First-principles data

DD-PBE0 on HSE06 geometries predicts that the complex formed by germanium incorporated on the indium sublattice and nitrogen incorporated on the oxygen sublattice (GeIn–NO) in bixbyite indium sesquioxide (charge +1, spin 1/2, on the In site with 6 O at a mean 2.18 Å, about C1 symmetry, nucleus: In with 6 O at 2.12 to 2.29 Å, 4.06 Å from the atom with the most spin) (remark: this charge is never the stable one; the sign means little, as η is near 1) has a CQ(¹¹⁵In) of -138 MHz.